DFT results

Zr2Al (space group I4/mcm) was studied in r²SCAN+SOC, where its density of states N(E) averaged over approximately E$_{F}$ ± 0.2 eV equals 1.028 states/eV per atom.

SnGe (space group P-6m2) was studied in BEEF-vdW, where its density of states N(E) averaged over approximately E$_{F}$ ± 0.4 eV equals 0.082 states/eV per atom.

Cd$_{3}$HgZn$_{3}$S$_{7}$ (cadmium mercury zinc sulfide) (space group R3m, #160) was studied in LDA, where its enthalpy of formation equals -0.7 eV atom⁻¹.

the Co-Al compound CoAl$_{2}$ (space group Fm$\bar{3}$m, #225) was studied in HSE06, where its compression modulus equals 128 GPa.